First-principles data

crystal, space group, case, theory, remark, result
Ge2SiSn, I-42d, "(1 1 0) surface plane, H-terminated 8.4 Å slab", LDA, -, EA 3.20 eV
MoSi6W2, C222, "(0 0 1) surface plane, 19.8 Å slab", r2SCAN, -, electron work function 4.16 eV
Pt4S3Te5, -, 2D slab, SevenNet-l3i5 (machine-learned potential), doubtful: the cell and its end members may not have kept one structure, mixing enthalpy ΔH_mix with respect to PtTe2 and PtS2 in the same 2D structure 23.80 meV per atom
TaNbC, P2/m, -, PBEsol, -, D(E) averaged from about 0.4 eV below to about 0.4 eV above EF 0.386 states/eV per atom
Cd2Ni3Sn2, C2/m, "(0 0 1) surface plane, 4.9 Å slab", optB88-vdW, -, electron work function 4.27 eV
CGe2Si4, Cm, "substitutional Ga on the Ge site (Ga_{Ge}) (next to 2 Ge and 2 Si), dopant: Ga, 8.33%", LDA, -, "lattice parameter along the a axis 12.16 angstrom; b 3.594 angstrom; c-axis lattice parameter 10.99 angstrom; doped-site bond distance d_avg, averaged over the 4 nearest neighbours 2.342 angstrom; relative change in volume per atom -0.112 %"
orthorhombic GeNi, -, "(0 1 0) surface plane, 7.0 Å slab", LDA, -, electron work function 4.55 eV
Al2GaN4Sc, Pm, "substitutional O on the N site (O_{N}) (next to 3 Al and 1 Sc), biaxially strained by +3% in the (010) plane ({11-20} in parent hexagonal indices), 1 out of 16 replaced", PBEsol, doubtful, net spin magnetisation per cell 0.346 μB; maximum site-projected spin moment 0.029 μB